Formula & Space group & System & Method & Remark & A$_{iso}$(¹⁷⁷Hf) [MHz] & Dipolar ¹⁷⁷Hf hyperfine coupling constant T (A∥ = a$_{iso}$ + 2T) [MHz] \\
\hline
monoclinic HfO2 & P21/c & Ba on Hf's site next to a vacancy of O, charge +1, spin 1/2, on the O site with 3 Hf at a mean 2.08 Å, about C1 symmetry, nucleus: Hf with 7 O at 2.01 to 2.27 Å, 4.07 Å from the atom with the most spin & DD-PBE0 on HSE06 geometries & this charge is never the stable one; the isotropic part lacks core polarization & 4.17 & 1.14 \\